Simulation summary

According to LAK on r2SCAN geometries, a Zn atom (bonded to 4 O; 2.61 Å from the defect) at an O vacancy (charge 0; the missing O was bonded to 1 In, 1 Ga and 1 Zn; nearest metals Zn at 1.6 Å, Ga at 1.8 Å, In at 2.5 Å, Zn at 2.6 Å and In at 3.1 Å) in amorphous InGaZnO4 of low density (5.24 g/cm³) (remark: such values missed their lab check; a learned potential made the glass) has a C_Q(⁶⁷Zn) of 9.2 MHz.